Computed values

Lu2GaScS6 [P-6m2] | MACE-MPA-0 (machine-learned potential) | frequency of the lowest Γ-point optical mode (negative values denote imaginary frequencies) -94.53 cm^-1
ordered Sn0.0625Ge0.9375 [P3m1] | DFT-PBE (remark: doubtful: it includes the strain energy of another functional's geometry) | E_form 0.1 eV per atom
Bi3SbTe6 [R3m], biaxial ε_∥ = -1%, (001) plane | PBE+D3(BJ) | strain energy per atom 1.447 meV atom⁻¹ | avg. in-plane stress (+ = tension) -0.685 GPa
Ga2AlP2As [P3m1] | GW (G0W0@PBE) | calculated direct gap E_g,dir 2.353 eV